First-principles data

crystal  space group  system  theory  result
Ti6CuAl5  Cmmm  neutral antisite Ti on the Al sublattice (site 2 of 3), simulation box of 36 atoms  r²SCAN  density of states within about 0.4 eV of the Fermi energy 0.901 states/eV per atom
CuPd7Ag10  P1  two widely spaced dopants  GGA-PBEsol  density of states within about 0.4 eV of the Fermi energy 0.412 states/eV per atom
V5RuGe2  P-4m2  Pd-on-Ru substitution, 1 out of 4  HSE06  density of states within about 0.4 eV of the Fermi energy 0.445 states/eV per atom
MgSc2RuC  P4/mmm  -  r²SCAN  density of states within about 0.4 eV of the Fermi energy 0.356 states/eV per atom
PtAu2  I4/mmm  Ni-on-Pt substitution, 1 out of 9  r²SCAN  density of states within about 0.4 eV of the Fermi energy 0.513 states/eV per atom
CrPt5As  P4/mmm  neutral Cr vacancy, 28-atom cell  HLE17  density of states within about 0.4 eV of the Fermi energy 0.739 states/eV per atom; electron spin polarization in an energy window around EF 40.79 %; total spin magnetic moment of the cell 11.17 Bohr magnetons; maximum spin magnetic moment on a single atom 3.820 Bohr magnetons
SrMnP  P4/nmm  -  r²SCAN  density of states within about 0.4 eV of the Fermi energy 0.500 states/eV per atom; electron spin polarization in an energy window around EF -28.80 %; maximum spin magnetic moment on a single atom 1.983 Bohr magnetons
FeSi  Pm-3m  -  HISS  density of states within about 0.4 eV of the Fermi energy 0.046 states/eV per atom
MgHfRhGa  F-43m  -  r2SCAN+SOC  density of states within about 0.4 eV of the Fermi energy 0.422 states/eV per atom
RaCoTeO6  P312  neutral Cu at an interstitial site, simulation box of 27 atoms  GGA-PBEsol  density of states within about 0.4 eV of the Fermi energy 0.413 states/eV per atom; electron spin polarization in an energy window around EF -62.48 %; total spin magnetic moment of the cell 2 Bohr magnetons; maximum spin magnetic moment on a single atom 0.512 Bohr magnetons
Ge2TeSe4S2  Cm  -  rev-vdW-DF2  density of states within about 0.4 eV of the Fermi energy 0.230 states/eV per atom; energy of mixing ΔE_mix (reference states: Ge2TeSe6 and Ge2TeS6, both in space group C2/m) 14.16 meV/atom
CaTiNbIr2  I-4m2  neutral missing Nb atom, simulation box of 25 atoms  HISS  density of states within about 0.4 eV of the Fermi energy 0.534 states/eV per atom